With HSE03, we obtain for the (11-20) surface of HfTaVC2 (space group R3m) (7.8 Å film) a calculated band gap of 0.00 eV.
With HSE06, we obtain for hexagonal Rb3OI (11-20) (space group P6_3/mmc, hexagonal) (11.6-Å-thick slab) a calculated band gap of 1.42 eV.
Calculations on Si2Se (space group P21/m) with r²SCANh yield a calculated band gap of 0.55 eV.
Calculations on tetragonal Al4InPSb4 (100) (space group I-4, tetragonal) (9.6-Å-thick slab) with HSE12 yield a calculated band gap of 1.15 eV.